formula, symmetry, case, functional, remark, stored defect energy after relaxation [eV]
WSe2, -, "recoil event initiated on the tungsten sublattice, 2H polytype, 6-fold Se-coordinated, 150-atom supercell at 0 K, r2SCAN+rVV10 lattice constants, recoil ~3° off a bond axis, pointing away from that neighbour, 42° from the nearest bond direction, 47° from the c axis, impact parameter 1.4 Å to the Se atom 3.9 Å ahead, single trajectory at a 24.8 eV recoil", RPBE on r²SCAN geometries, "not checked against measurements; run without spin, though a magnetic state lies lower", 9.64
WS2, -, "recoil event initiated on the sulfur sublattice, 2H stacking, CN = 3 (W), N = 150 atoms, T = 0 K, lattice from r2SCAN+rVV10, recoil tilted ~3° from [000-1], 128° from the vector to a bonded atom, impact parameter b = 0.2 Å for the W 4.7 Å downrange, E_PKA = 9.09 eV, single run", PBEsol on r²SCAN geometries, not checked against measurements, 6.11
InGaZnO4, -, "recoil event initiated on the oxygen sublattice, layered, Ga/Zn ordering, b < a < c, PKA with 3 In and 1 Zn nearest neighbours, 182 atoms at 0 K, fired roughly 3° away from [100], 60° from the closest bond, track passing 0.9 Å from the In atom 3.9 Å ahead, one simulation of a 14.3 eV kick", PBEsol on r²SCAN geometries, not checked against measurements; may depend on the k-points and the cell's size, 4.97
BN, -, "recoil event initiated on the nitrogen sublattice, hexagonal BN structure, atom with 3 B neighbours, 192 atoms at 0 K, lattice from r2SCAN+rVV10, recoil direction [0 -1 1 0.32] (63° from a bond), passing 1.2 Å from the B atom 2.6 Å along the path, one run with a 24.8 eV recoil", HSE06 on r²SCAN geometries, not checked against measurements, 11.26
InGaAs2, -, "recoil event initiated on the arsenic sublattice, CuAu-ordered zinc blende structure, bonded to 2 Ga and 2 In, 144-atom cell at 0 K, kicked along [1 -0.15 -0.7], 42° from pointing at a bonded neighbour, on a line that passes 1.1 Å from the As atom 4.2 Å ahead, one trajectory after a recoil of 15.7 eV", RPBE on r²SCAN geometries, not checked against measurements, 4.79
InP, "F-43m, cubic", "recoil event initiated on the phosphorus sublattice, PKA bonded to 4 In, 144-atom supercell, T = 0 K, recoil about 3° off [111] and 68° from the direction to a bonded neighbor, impact parameter 2.2 Å with the In atom 4.4 Å ahead, single trajectory at a PKA energy of 9.09 eV", PBEsol on r²SCAN geometries, not checked against measurements, 4.60